{"formula": "amorphous In-Zn oxide (In:Zn = 1:5)", "case": "Zn atom (bonded to 5 O; 3.59 Å from the defect) at an O vacancy holding one H (charge -1; as H on metal; the missing O was bonded to 1 In and 3 Zn; nearest metals Zn at 1.8 Å, Zn at 2.0 Å, Zn at 2.2 Å, In at 2.7 Å and Zn at 3.0 Å)", "xc": "HSE06 on r2SCAN geometries", "remark": "such values missed their lab check; a learned potential made the glass; it may ionize in a larger cell; metals trap two of the electrons, and in HSE06 such forms are almost never as stable as charge +1; includes a lasting rearrangement of the glass", "⁶⁷Zn NQCC (C_Q) [MHz]": -21.2}
{"formula": "a-Ga-Zn-O (cation ratio Ga:Zn = 1:5)", "case": "Zn atom (neighbours O at 1.90, 1.92, 1.92 and 2.03 Å; nearest metal Zn at 2.88 Å; 2.3 Å from the defect) at interstitial H (charge +1; as a hydroxyl; nearest metals Zn at 2.3 Å, Zn at 2.3 Å, Zn at 2.4 Å, Zn at 2.6 Å and Zn at 2.9 Å)", "xc": "DFT-r2SCAN", "remark": "such values missed their lab check; a learned potential made the glass", "⁶⁷Zn NQCC (C_Q) [MHz]": 22.5, "EFG asymmetry parameter η": 0.51}